Calculated properties

formula; symmetry; system; functional; remark; largest shift of a host atom [Å]
Cs2ThBr5I; I4mm; neutral I interstitial, 36-atom cell; hybrid DFT (HSE06); -; 0.892
tetragonal Ti₅Ru₄Pd; P4/mmm; neutral point defect V_Pd, 40 atoms per supercell; DFT (r2SCAN); -; 0.086
hexagonal Ba₃Ca₃As₂P₄; P-62m; neutral point defect Oᵢ, 36 atoms per supercell; DFT (r2SCAN); -; 0.227
trigonal RhNi₃Se₈; P-3m1; neutral point defect Niᵢ, 36 atoms per supercell; r2SCAN+D3(BJ); -; 0.120
tetragonal Sr₂YRh₄Sb₃; P-4m2; neutral point defect Srᵢ, 30 atoms per supercell; DFT (r2SCAN); -; 1.061
trigonal Ca₂LaSe₃; P-3m1; neutral point defect Seᵢ, 24 atoms per supercell; DFT (r2SCAN); -; 0.331
rhombohedral SrPdF₆; R-3; neutral point defect Pdᵢ, 32 atoms per supercell; DFT (r2SCAN); -; 1.200
monoclinic SnSTe; C2; neutral point defect Oᵢ, 36 atoms per supercell; hybrid DFT (HSE06); -; 0.615
orthorhombic Ba₂HgS₃; Pnma; neutral point defect V_S (site 2 of 3), 48 atoms per supercell; hybrid DFT (HSE06); -; 0.849
monoclinic ordered MoS₁.₇₅Te₀.₂₅; Cm; neutral point defect Teᵢ, 24 atoms per supercell; r2SCAN+D3(BJ); doubtful: the cells may differ in a second way, such as a distortion that only some of them made, so their differences needn't come from the stated change; 1.062
triclinic Nb₁₀Ga₃Sn₃; P1; neutral point defect Hᵢ, 32 atoms per supercell; DFT (r2SCAN); -; 0.053
rhombohedral MnCu₂TeO₆; R3; neutral point defect V_Cu (3-fold site), 40 atoms per supercell; DFT-PBEsol; doubtful: the cells may differ in a second way, such as a distortion that only some of them made, so their differences needn't come from the stated change; 0.613
orthorhombic KSnBr₃; Cmcm; neutral point defect Brᵢ, 30 atoms per supercell; DFT (r2SCAN); -; 0.798
trigonal Ba₃ScRu₂O₉; P-3m1; neutral point defect Baᵢ, 30 atoms per supercell; DFT (r2SCAN); -; 0.803
tetragonal MnFe₅Co₂; I4/mmm; neutral point defect Bᵢ, 32 atoms per supercell; DFT (r2SCAN); -; 0.396
MgCu2O4; I41/amd; neutral H interstitial, 28-atom cell; DFT (r2SCAN); -; 0.232
hexagonal HfTe; P-6m2; neutral point defect Teᵢ, 36 atoms per supercell; DFT (r2SCAN); -; 0.451
hexagonal Mg₁₄NiSn; P-6m2; neutral point defect Cᵢ, 32 atoms per supercell; DFT (r2SCAN); doubtful: the cells may differ in a second way, such as a distortion that only some of them made, so their differences needn't come from the stated change; 1.269
orthorhombic ordered Hf₀.₅Ti₀.₅Si₂; Pmma; neutral point defect Hᵢ, 48 atoms per supercell; DFT (r2SCAN); -; 0.136
monoclinic BeZnSe₂; Cm; neutral point defect Cuᵢ, 32 atoms per supercell; DFT (r2SCAN); -; 0.224
orthorhombic MnO₂; Pnnm; neutral point defect Fᵢ, 24 atoms per supercell; DFT-PBEsol; -; 0.294
tetragonal Na₂FeGeS₄; I-4; neutral point defect Naᵢ, 32 atoms per supercell; DFT (r2SCAN); -; 1.470
orthorhombic PuReB₂; Pnma; neutral point defect V_B, 32 atoms per supercell; DFT-PBEsol; -; 0.212
PbPdF4; I4/mcm; neutral Pd interstitial, 24-atom cell; hybrid DFT (HSE06); -; 0.199
rhombohedral BaAu₆Si₈; R-3; neutral point defect Siᵢ, 30 atoms per supercell; DFT (r2SCAN); -; 0.695
tetragonal Li₄NpO₅; I4/m; neutral point defect Liᵢ, 30 atoms per supercell; DFT-PBEsol; -; 1.694
tetragonal ordered Ge₀.₁₂₅Si₀.₈₇₅; P-4m2; neutral point defect Geᵢ, 64 atoms per supercell; DFT (r2SCAN); -; 0.138
monoclinic GeC; P2/m; neutral point defect V_Ge (site 1 of 2), 32 atoms per supercell; r2SCAN+D3(BJ); -; 0.904
tetragonal Ba₄Mg₅La; P4/mmm; neutral point defect Hᵢ, 40 atoms per supercell; DFT (r2SCAN); -; 0.077
HfSn3O8; Immm; neutral H interstitial, 24-atom cell; DFT (r2SCAN); -; 0.346
Hf3V2Se9Te; P3m1; neutral O interstitial, 45-atom cell; rVV10; -; 0.353
monoclinic Ge₃Si₈C; Cm; neutral point defect V_Ge (next to 1 C), 36 atoms per supercell; DFT (r2SCAN); -; 1.161